Crystal & Space group & Functional & Remark & Energy of formation [eV/atom] \\
\hline
Cu3Au2Ag3Sn4 & P2/m & GGA-PBEsol & doubtful: it includes the strain energy of another functional's geometry & 0.02 \\